Computed values

HfWC (No. 156) was studied in SevenNet-0 (machine-learned potential), where its lowest optical-branch frequency at the BZ center (negative for an imaginary mode) equals 110.0 1/cm.